DFT results

the reaction CH2CCN* → CH2CC* + N* on Al/Cu-terminated θ-CuAl2(101) by rev-vdW-DF2 (remark: this method missed its lab check) → activation barrier from the adsorbed reactant 0.79 eV
interstitial Si near the interface of Si4O5N2 on Si(001), 1.2 Å into the Si from interface 1, bonded to 1 N + 1 O + 1 Si at charge +2, bonded to 1 N + 3 Si at charge 0 by HSE06 (remark: one site in one model) → net spin moment (charge state +1) 1 μB, length of the Si atom's shortest bond, to N (charge state +1) 1.745 Å, intrinsic atomic orbital (IAO) charge of the Si atom (charge state +1) 0.38 e, largest Hirshfeld spin of one atom, on Si (charge state +1) 0.24 μB
bare Cu(100), ordered monolayer of the phosphonic acid C6H2F5O3P (R-PO(OH)2 → RPO3H* + ½ H2, R = pentafluorophenyl), 3.16 molecules per nm², 2 per cell by rev-vdW-DF2 (remark: this kind of calculation missed its lab check; such changes were mostly too negative) → change in work function on coating -0.07 eV
silyl-transfer reaction SiH2I2 + SiH2Cl2 → SiHCl2SiHI2 + H2 in the gas phase by ωB97X-D3(BJ) → Si-Si distance (new bond in the first product) 2.31 Å, Si-Si Mayer bond order (new bond in the first product) 0.91, Hirshfeld charge on the Si at the reaction site in the first product 0.15 e, H-H distance (new bond in the second product) 0.76 Å, H-H Mayer bond order (new bond in the second product) 1.00